First-principles data

crystal; space group; case; theory; remark; result
clean In₀.₅Ga₀.₅As(110); -; "surface Ga atom (bonded to 3 As, and to Cl of the adsorbate; 0.6 Å below the adsorbate-free surface's top heavy atom) beside intact adsorbed HfCl4, adsorbate coverage of 0.69 per nm²"; r²SCAN on r²SCAN+rVV10 geometries; the alloy is an ordered stand-in; "ground-state q_Bader(Ga) 0.78 e; net Bader charge of the core-ionized gallium atom, core-hole charge included 0.72 e"
an extra Ga atom in amorphous La2O3; -; charge +3, mean over cells' lowest sites; r²SCAN; a learned potential made the glass; "Bader charge on the Ga atom 1.85 e; total spin moment M_tot 0.0 μ_B"
Ga interstitial in a-TiB₂; -; geometry-optimized from the largest cavities, site average; r²SCAN; a learned potential made the glass; "Ga Bader charge at the local minimum 0.22 e; V_Bader(Ga) at the energy minimum 13.5 Å3; μ(Ga) at the equilibrium site 0 μ_B; separation of the gallium atom from its closest neighbor in the relaxed state 2.14 Å"
IrSi; Pnma; Ga on Ir's site; r²SCAN; -; "Bader charge on Ga 0.61 e; atomic magnetic moment of gallium 0 μ_B; relaxation volume 4.3 Å3; minimum Ga-Si distance 2.50 Å; minimum Ga-Ir distance 2.64 Å"